Calculated properties

When interstitial oxygen in low-density amorphous InGaZnO₄ (4.75 g/cm³) (charge -1, with O bonded to Ga at 2.06 Å, Zn at 2.08 Å, Zn at 2.18 Å, In at 2.28 Å) is calculated with DFT (r2SCAN) (remark: a learned potential made the glass), the net Bader charge of that oxygen atom is -1.07 e.
When O_i in a-Ga-Zn-O (Ga:Zn = 2:1) (charge -1, with O bonded to Ga at 1.82 Å, Ga at 1.95 Å, Zn at 1.95 Å) is calculated with DFT (r2SCAN) (remark: a learned potential made the glass), the net Bader charge of that oxygen atom is -1.33 e.
We ran DFT (r2SCAN) on interstitial O in amorphous In-Zn oxide (In:Zn = 2:1) (charge -1, with O bonded to In at 2.10 Å, In at 2.19 Å, Zn at 2.33 Å) (remark: a learned potential made the glass) and found that its net Bader charge of that oxygen atom is -0.98 e.
When interstitial O in amorphous Ga-Zn oxide (Ga:Zn = 5:1) (charge -1, with O bonded to Ga at 1.84 Å, Ga at 1.92 Å, Ga at 2.11 Å) is calculated with DFT (r2SCAN) (remark: a learned potential made the glass), the net Bader charge of that oxygen atom is -1.26 e.
When interstitial O in amorphous In-Ga-Zn-O with an In:Ga:Zn atomic ratio of 5:1:6 (charge -1, with O bonded to Zn at 1.88 Å, Zn at 1.96 Å, Zn at 1.97 Å, In at 2.43 Å) is calculated with DFT (r2SCAN) (remark: a learned potential made the glass), the net Bader charge of that oxygen atom is -1.22 e.
When interstitial O in amorphous In-Ga-Zn oxide (In:Ga:Zn = 3:2:1) (charge -1, with O bonded to Ga at 1.99 Å, Ga at 2.12 Å, In at 2.14 Å) is calculated with DFT (r2SCAN) (remark: a learned potential made the glass), the net Bader charge of that oxygen atom is -1.10 e.
When interstitial O in amorphous In-Ga-Zn oxide (In:Ga:Zn = 1:2:1) (charge -1, with O bonded to Ga at 1.88 Å, In at 2.13 Å, Ga at 2.22 Å, In at 2.25 Å) is calculated with DFT (r2SCAN) (remark: a learned potential made the glass), the net Bader charge of that oxygen atom is -1.20 e.
We ran DFT (r2SCAN) on interstitial O in amorphous In-Ga-Zn-O with an In:Ga:Zn atomic ratio of 2:3:1 (charge -1, with O bonded to Ga at 1.89 Å, Ga at 2.07 Å, In at 2.10 Å) (remark: a learned potential made the glass; a lower form of another sort isn't counted) and found that its net Bader charge of that oxygen atom is -1.02 e.
When interstitial O in amorphous In-Ga-Zn oxide (In:Ga:Zn = 2:1:2) (charge -1, with O bonded to Ga at 2.03 Å, Zn at 2.06 Å, In at 2.25 Å, In at 2.39 Å) is calculated with DFT (r2SCAN) (remark: a learned potential made the glass), the net Bader charge of that oxygen atom is -1.11 e.
When interstitial O in amorphous In-Ga-Zn-O with an In:Ga:Zn atomic ratio of 4:1:1 (charge -1, with O bonded to In at 2.19 Å, In at 2.20 Å, In at 2.24 Å) is calculated with DFT (r2SCAN) (remark: a learned potential made the glass), the net Bader charge of that oxygen atom is -0.92 e.
We ran DFT (r2SCAN) on interstitial O in amorphous In-Ga-Zn oxide (In:Ga:Zn = 1:3:6) (charge -1, with O bonded to Zn at 1.95 Å, Zn at 2.02 Å) (remark: a learned potential made the glass) and found that its net Bader charge of that oxygen atom is -0.89 e.
When interstitial O in amorphous In-Zn oxide (In:Zn = 1:2) (charge -1, with O bonded to In at 2.18 Å, In at 2.22 Å, In at 2.38 Å) is calculated with DFT (r2SCAN) (remark: a learned potential made the glass), the net Bader charge of that oxygen atom is -0.97 e.